An N atom (in C9H17N2Zr; bonded to 2 C and Zr, and to Al of the surface; one of 2 alike) of reacted ZrCp(NMe2)3 (split into C9H17N2Zr (on Al and N) and C2H6N (on Al)) on bare AlN(10-10) surface (coverage 0.59 per nm²) was studied in HSE06 ΔSCF on r2SCAN+rVV10 geometries (remark: its lab check passed, but had no case like this; other products may be lower), where its N 1s core ionization energy (relative to the vacuum level of the surface with no adsorbate, calibrated using one experimental peak) equals 403.72 eV and its ΔBE(N 1s) vs. the substrate peak equals 2.60 eV.
Within PBEsol ΔSCF on r2SCAN+rVV10 geometries, a surface N atom (bonded to 2 H and Si, and to Al of the adsorbate; donating an H bond to N; 0.3 Å below the adsorbate-free surface's top heavy atom) beside the adsorbed product of the step N-H* + AlMe2(OiPr) → N-AlMe(OiPr)* + CH4 on NH2-terminated α-cristobalite SiO2(101) (4.9 NH2/nm²) (coverage 0.61 per nm²) (remark: its lab check passed, but had no case like this; one of several forms of this termination; the surface is metastable, as it has a lower form; the product may have lower forms) is found to have a N 1s core ionization energy (relative to the vacuum level of the surface with no adsorbate, calibrated using one experimental peak) of 404.33 eV.
A surface N atom (bonded to 2 Si, and to Si of the adsorbate; 0.2 Å below the adsorbate-free surface's top heavy atom) beside reacted SiH2(NHtBu)2 (split into C8H19N2Si (on N and Si), H (on Si) and 2 × H (on N)) on pristine β-Si3N4(0001) (coverage 0.67 per nm²) was studied in r2SCAN ΔSCF on r2SCAN+rVV10 geometries (remark: its lab check passed, but had no case like this; the surface is metastable, as it has a lower form; other products may be lower), where its N 1s core ionization energy (relative to the vacuum level of the surface with no adsorbate, calibrated using one experimental peak) equals 402.64 eV, its ΔBE(N 1s) vs. the substrate peak equals 0.00 eV, its initial-state contribution to the substrate-referenced nitrogen 1s binding-energy shift equals 0.17 eV and its ΔBE_final(N 1s) vs. substrate peak equals -0.17 eV.
An N atom (in C6H18N3Sn; bonded to 2 C and Sn, and to Cu of the surface) of reacted Sn(NMe2)4 (split into C6H18N3Sn (on Cu) and C2H6N (on Cu)) on Cu(100) (clean surface) (coverage 0.99 per nm²) was studied in RPBE ΔSCF on r2SCAN+rVV10 geometries (remark: its lab check passed, but had no case like this; other products may be lower), where its N 1s core-level binding energy (CLBE, Fermi-level reference, aligned to one measured peak) equals 398.06 eV.
Within HSE06 ΔSCF on r2SCAN+rVV10 geometries, an N atom (bonded to 2 C and Zr, and to Hf of the surface; one of 2 alike) of intact adsorbed Zr(NMe2)4 on F-terminated m-HfO2(-111) (18.3 F nm⁻²) (coverage 0.76 per nm²) (remark: its lab check passed, but had no case like this; the surface is metastable, as it has a lower form; a bond of the surface opens) is found to have a N 1s core ionization energy (relative to the vacuum level of the surface with no adsorbate, calibrated using one experimental peak) of 405.05 eV.
An N atom (bonded to 2 C and Si, and to Zr of the surface) of intact adsorbed SiH2(NEt2)2 on monoclinic ZrO2(-111) hydroxylated to 4.5 bridged OH groups/nm² (coverage 0.75 per nm²) was studied in HSE06 ΔSCF on r2SCAN+rVV10 geometries (remark: its lab check passed, but had no case like this; a bond of the surface opens), where its N 1s core ionization energy (relative to the vacuum level of the surface with no adsorbate, calibrated using one experimental peak) equals 403.17 eV.